Simulation summary

formula, symmetry, case, theory, remark, result, observed
monoclinic Cd3(AsO4)2, "P21/c, #14", "F substituting for O (F_O), site 4e at 0.12 0.56 0.11", r2SCAN with HSE06 band edges, -, (+/-) CTL above the VBM 2.91 eV; (+/-) CTL below the CBM 0.60 eV, -
hexagonal PrErH2Cl4, "P-6m2, #187", Zr substituting for Pr (Zr_Pr), hybrid DFT (HSE06), 4f levels left out, (+/0) CTL above the VBM 3.58 eV; donor ionization energy (+/0) 1.42 eV, -
BaAl2O(BO3)2, R32, Si on Al's site, r2SCAN with HSE06 band edges, -, (+/0) CTL above the VBM 4.99 eV; donor ionization energy (+/0) 1.39 eV, -
tetragonal KBH4, "P42/nmc, #137", H self-interstitial (H_i), r2SCAN with HSE06 band edges, -, (+/0) CTL above the VBM 4.07 eV; donor ionization energy (+/0) 3.33 eV; acceptor ionization energy (0/-) 4.43 eV; (0/-) CTL below the CBM 2.97 eV, -
CaP4O11, Cmce, "F on O's site, site 8f at 0 0.13 0.4", hybrid DFT (HSE06), -, (+/-) CTL above the VBM 4.33 eV; (+/-) CTL below the CBM 3.08 eV, -
α-TeO2, P41212, Cl on O's site, r2SCAN with HSE06 band edges, -, (+/-) CTL above the VBM 3.05 eV; (+/-) CTL below the CBM 1.11 eV, -
triclinic Ca4P6O19, "P-1, #2", "C substituting for O (C_O), site 2i at 0.39 0.73 0.72", hybrid DFT (HSE06), -, (-/2-) CTL above the VBM 4.43 eV; (-/2-) CTL below the CBM 3.01 eV, -
hexagonal potassium hafnium hydride K2HfH6, "P-62m, #189", Co substituting for Hf (Co_Hf), DD-RSH-CAM, further charges may be stable, (3+/2+) CTL above the VBM 0.68 eV; (3+/2+) CTL below the CBM 5.45 eV; (2+/+) CTL above the VBM 2.27 eV; (2+/+) CTL below the CBM 3.86 eV; (+/0) CTL above the VBM 2.88 eV; donor ionization energy (+/0) 3.25 eV, -
cubic ordered Mg0.75Hg0.25S, "P-43m, #215", S self-interstitial (S_i), r2SCAN with HSE06 band edges, further charges may be stable, (2+/0) CTL above the VBM 0.78 eV; (2+/0) CTL below the CBM 2.20 eV, -
monoclinic Ga2O3, -, Ca–Mg defect pair (Ca_Ga–Mg_Ga), hybrid DFT (HSE06), the host may rearrange around Ca_Ga–Mg_Ga(+1), (+/0) CTL above the VBM 0.67 eV; donor ionization energy (+/0) 3.52 eV, -
triclinic Ag10Si4O13, "P-1, #2", "Sr substituting for Ag (Sr_Ag), site 2i at 0.21 0.17 0.56", hybrid DFT (HSE06), -, (+/0) CTL above the VBM 1.58 eV; donor ionization energy (+/0) 0.05 eV, -
zinc-blende ZnSe, -, La substituting for Zn (La_Zn), hybrid DFT (HSE06), -, (+/0) CTL above the VBM 2.40 eV; donor ionization energy (+/0) 0.02 eV, -
orthorhombic ordered Bi2Se1.5S1.5, "Pmc21, #26", "F substituting for S (F_S), site 2b at 0.5 0.45 0.27", r2SCAN+rVV10 with HSE06 band edges, -, (+/-) CTL above the VBM 1.54 eV; (+/-) CTL below the CBM 0.15 eV, -
HfZrO4, Pc, "Ga on Hf's site next to Sr on Hf's site, an ordered alloy", PBE0, the host may rearrange around Ga_Hf–Sr_Hf(0); the host may rearrange around Ga_Hf–Sr_Hf(-1), acceptor ionization energy (0/-) 1.11 eV, -
orthorhombic RhSbS3, "Pnma, #62", H interstitial (H_i), DD-RSH-CAM, -, (+/0) CTL above the VBM 1.16 eV; donor ionization energy (+/0) 0.01 eV, -
dolomite-type BaTi(BO3)2, "R-3, #148", H interstitial (H_i), r2SCAN with HSE06 band edges, "The perfect crystal gains by a distortion that a defect or a carrier set off in another calculation, so it is probably unstable at 0 K, and these numbers are for the undistorted form", (+/0) CTL above the VBM 3.24 eV; donor ionization energy (+/0) 1.00 eV, -
monoclinic BiPO4, "P21/m, #11", O self-interstitial (O_i), r2SCAN with HSE06 band edges, further charges may be stable, (+/0) CTL above the VBM 0.87 eV; donor ionization energy (+/0) 4.42 eV; (0/2-) CTL above the VBM 2.32 eV; (0/2-) CTL below the CBM 2.97 eV, -
orthorhombic BaCu2Se2, -, K substituting for Ba (K_Ba), r2SCAN with HSE06 band edges, -, acceptor ionization energy (0/-) 0.03 eV; (0/-) CTL below the CBM 1.66 eV, -
orthorhombic strontium titanium oxide SrTiO3, "Imma, #74", La substituting for Sr (La_Sr), r2SCAN with HSE06 band edges, "By its imaginary polar vibration the perfect crystal would distort at 0 K, and these numbers are for the undistorted form", (+/0) CTL above the VBM 3.38 eV; donor ionization energy (+/0) 0.00 eV, -
HoTaO4, C2/c, Mg on Ho's site, hybrid DFT (HSE06), 4f levels left out, (3+/2+) CTL above the VBM 0.50 eV; (3+/2+) CTL below the CBM 5.22 eV, -
orthorhombic Mg2GaSbN4, "Pmn21, #31", Ga antisite on the Mg site (Ga_Mg), r2SCAN with HSE06 band edges, -, (+/0) CTL above the VBM 2.61 eV; donor ionization energy (+/0) 0.03 eV, -
ZB GaAs, -, Cu substituting for Ga (Cu_Ga), hybrid DFT (HSE06), -, acceptor ionization energy (0/-) 0.18 eV; (0/-) CTL below the CBM 1.17 eV; (-/2-) CTL above the VBM 0.49 eV; (-/2-) CTL below the CBM 0.86 eV, "GaAs (F-43m): defect level above the valence band = 0.156 eV (for Cu, Cu-related acceptor), defect level above the valence band = 0.45 eV (for Cu, acceptor, second level (-/=), Ga site), defect level above the valence band = 0.156 eV (for Cu, acceptor, Cu on Ga site, charge transition -/2- tentatively assigned); GaAs (zincblende, F-43m): defect level above the valence band = 0.14 eV (for Cu, acceptor)"
monoclinic rubidium gallium chromium oxide RbGaCr2O8, "C2/m, #12", Cr monovacancy (V_Cr), DD-RSH-CAM, -, (2+/+) CTL above the VBM 1.44 eV; (2+/+) CTL below the CBM 4.42 eV; (+/0) CTL above the VBM 4.34 eV; donor ionization energy (+/0) 1.52 eV; acceptor ionization energy (0/-) 4.40 eV; (0/-) CTL below the CBM 1.45 eV, -
triclinic Lu2Ge2O7, "P-1, #2", "Ge monovacancy (V_Ge), site 2i at 0.3 0.33 0.73", r2SCAN with HSE06 band edges, further charges may be stable, (3+/2+) CTL above the VBM 1.06 eV; (3+/2+) CTL below the CBM 4.24 eV; (2+/+) CTL above the VBM 1.55 eV; (2+/+) CTL below the CBM 3.75 eV; (+/0) CTL above the VBM 1.80 eV; donor ionization energy (+/0) 3.50 eV, -
trigonal barium silver sulfide BaAg2S2, "P-3m1, #164", Ag self-interstitial (Ag_i), DD-RSH-CAM, -, (+/0) CTL above the VBM 2.40 eV; donor ionization energy (+/0) 0.01 eV, -
molybdenite (MoS2), "P63/mmc, #194", P–vacancy defect pair (P_S–V_Mo), hybrid DFT (HSE06), P_S–v_Mo(+1) can rearrange into a lower defect; P_S–v_Mo(0) can rearrange into a lower defect; P_S–v_Mo can rearrange into a lower defect; at or just beyond a band edge in HSE06, (+/0) CTL above the VBM -0.08 eV; donor ionization energy (+/0) 1.51 eV, -
orthorhombic Ag2GeS3, "Cmc21, #36", Ge self-interstitial (Ge_i), hybrid DFT (HSE06), further charges may be stable, (2+/0) CTL above the VBM 0.99 eV; (2+/0) CTL below the CBM 0.65 eV, -
ZrO2, P42/nmc, Tb on Zr's site, hybrid DFT (HSE06), 4f levels left out, (+/-) CTL above the VBM 1.24 eV; (+/-) CTL below the CBM 4.48 eV, -
bixbyite In2O3, Ia-3, Ca on In's site, PBE0, -, acceptor ionization energy (0/-) 0.99 eV, -
MgHgSe2, Cm, "Hg vacancy, site 2a at 0.75 0 0.24", hybrid DFT (HSE06), -, (2+/0) CTL above the VBM 0.62 eV; (2+/0) CTL below the CBM 0.88 eV; (0/2-) CTL above the VBM 0.79 eV; (0/2-) CTL below the CBM 0.71 eV, -
tetragonal zinc arsenide ZnAs2, "P43212, #96", H interstitial (H_i), r2SCAN with HSE06 band edges, -, (+/-) CTL above the VBM 1.09 eV; (+/-) CTL below the CBM 0.64 eV, -
monoclinic ordered HgGeAs0.5P1.5, "C2, #5", Li substituting for Hg (Li_Hg), hybrid DFT (HSE06), -, acceptor ionization energy (0/-) 0.00 eV; (0/-) CTL below the CBM 0.49 eV, -